Calculated properties

Calculations on amorphous 65.9HfO2·15.6Al2O3·18.5TiO2 with r²SCAN+rVV10 (remark: a learned potential made the glass) yield a mass density of 7.295 g/cm³, an E of 149 GPa, an average cation coordination number of 5.82, an average bond distance of 2.021 Å and a ΔEf of -3.53 eV atom⁻¹.

Calculations on amorphous 49.1HfO2·13.2Al2O3·12.6La2O3·25.2TiO2 with r2SCAN (remark: a learned potential made the glass) yield an ε(0) of 17.3.

With r2SCAN, we obtain for amorphous 76SnO2·11.7Ga2O3·12.3ZnO (remark: a learned potential made the glass) an ε(0) of 14.7.

Calculations on a-Ge18As45Te37 with r²SCAN with HSE06's shift (remark: a learned potential made the glass; this method failed a lab check: Tauc gap, between like materials) yield a calculated optical band gap Eg from the Tauc plot of 0.645 eV.